* CrRh (P4/mmm), (110) surface, 9.2 Å film: HSE06 electronic DOS in a window of about ±0.2 eV centered on the Fermi energy 0.512 states/eV per atom, electron spin polarization in an energy window around EF 64.31 %, maximum local spin moment 3.901 μ_B
* Pd3In2Sb, (110) slab, about 12 Å thick, orientation given in the ordered crystal's axes, with cadmium in place of the outermost indium: r²SCAN electronic DOS in a window of about ±0.2 eV centered on the Fermi energy 0.307 states/eV per atom
* Sr2MgZn (R3m), (11-20) surface, 4.7 Å thick: WC electronic DOS in a window of about ±0.2 eV centered on the Fermi energy 0.770 states/eV per atom
* HfZr2TiTe8 (P2/m), ultrathin sheet, thickness of 2 layers: HSE06+D3(BJ) (remark: doubtful) electronic DOS in a window of about ±0.2 eV centered on the Fermi energy 0.155 states/eV per atom
* Ti6Al2C (Fm-3m), (111) surface, 4.7 Å thick: BEEF-vdW electronic DOS in a window of about ±0.2 eV centered on the Fermi energy 1.063 states/eV per atom, electron spin polarization in an energy window around EF 9.43 %, maximum local spin moment 0.638 μ_B
* FePt4 (I4/m), (100) surface, 12.2 Å thick: r²SCAN electronic DOS in a window of about ±0.2 eV centered on the Fermi energy 0.982 states/eV per atom, electron spin polarization in an energy window around EF -27.91 %, maximum local spin moment 3.591 μ_B
* LaPt2Ge (Pnma), (001) surface, 8.8 Å film: r²SCAN electronic DOS in a window of about ±0.2 eV centered on the Fermi energy 0.349 states/eV per atom
* LaCu3Ge2 (P6_3/mmc), (10-10) surface, 10.6 Å thick: HSE12 electronic DOS in a window of about ±0.2 eV centered on the Fermi energy 0.374 states/eV per atom
* uranium nitride chloride (P4/nmm): PBEsol (remark: doubtful) electronic DOS in a window of about ±0.2 eV centered on the Fermi energy 1.786 states/eV per atom, electron spin polarization in an energy window around EF 98.74 %
* V2HfMoO8 (Cmm2), (010) surface, 10.0 Å film: HSE06 electronic DOS in a window of about ±0.2 eV centered on the Fermi energy 0.100 states/eV per atom, electron spin polarization in an energy window around EF 100 %, maximum local spin moment 1.526 μ_B
* HfZrAg (I4mm), (110) surface, 6.8 Å thick: rev-vdW-DF2 electronic DOS in a window of about ±0.2 eV centered on the Fermi energy 1.552 states/eV per atom
* MnFe2Ge (Fm-3m), (110) surface, 4.0 Å thick: LDA electronic DOS in a window of about ±0.2 eV centered on the Fermi energy 0.889 states/eV per atom, electron spin polarization in an energy window around EF -41.11 %, maximum local spin moment 4.094 μ_B
* Ti3CoS6 (R-3): PBEsol electronic DOS in a window of about ±0.2 eV centered on the Fermi energy 0.486 states/eV per atom
* CrIr5 (P-62m), (10-10) surface, 16.2 Å thick: optB86b-vdW electronic DOS in a window of about ±0.2 eV centered on the Fermi energy 1.126 states/eV per atom
* SrZnGa2 (Cmcm), (001) surface, 10.1 Å thick: HSE06 electronic DOS in a window of about ±0.2 eV centered on the Fermi energy 0.541 states/eV per atom
* MgNi3 (P6_3/mmc), (0001) surface, 4.1 Å thick: SOGGA electronic DOS in a window of about ±0.2 eV centered on the Fermi energy 1.406 states/eV per atom, electron spin polarization in an energy window around EF -61.73 %, maximum local spin moment 0.529 μ_B
* Hf2TiRh3 (P4/mmm): MS0 electronic DOS in a window of about ±0.2 eV centered on the Fermi energy 0.937 states/eV per atom
* MoSi2-type Au2Al, (100) surface, 6.7 Å thick: r²SCAN electronic DOS in a window of about ±0.2 eV centered on the Fermi energy 0.362 states/eV per atom
* Sc6As2S (C2/m): r²SCAN electronic DOS in a window of about ±0.2 eV centered on the Fermi energy 0.897 states/eV per atom
* LaPt3Al2 (Cmcm), (110) surface, 6.3 Å thick: PBEsol electronic DOS in a window of about ±0.2 eV centered on the Fermi energy 0.608 states/eV per atom
* YSn3, (111) slab, roughly 11 Å in thickness, outermost Sn sites occupied by Pb: AM05 (remark: doubtful) electronic DOS in a window of about ±0.2 eV centered on the Fermi energy 0.604 states/eV per atom
* NbNiAs (Pnma), (100) surface, 6.2 Å thick: HISS electronic DOS in a window of about ±0.2 eV centered on the Fermi energy 0.360 states/eV per atom
* Hf2ZrC3 (I4/mmm), (110) surface, 6.9 Å film: r²SCAN electronic DOS in a window of about ±0.2 eV centered on the Fermi energy 0.147 states/eV per atom
* LaNb2Al4 (I4/mmm), (100) surface, 7.0 Å thick: HSE03 electronic DOS in a window of about ±0.2 eV centered on the Fermi energy 0.577 states/eV per atom